| crystal | system | method | remark | result |
|---|---|---|---|---|
| amorphous NbN with one Nb atom replaced by Hf | avg. over sites | r²SCAN | not checked against measurements; a learned potential made the glass; sites were chosen for an easy hop of the host's atom | binding energy to a neighbouring Nb vacancy (positive if they attract) 0.07 eV; barrier to hop into a neighbouring Nb vacancy 1.15 eV; activation energy of the vacancy hop relative to Nb's own (barrier difference less binding) -0.34 eV |
| amorphous NbN with one Nb atom replaced by Cu | avg. over sites | RPBE on r2SCAN geometries | not checked against measurements; a learned potential made the glass; some hops differ from the host atom's; only 1 site gave a value; sites were chosen for an easy hop of the host's atom | binding energy to a neighbouring Nb vacancy (positive if they attract) -0.08 eV |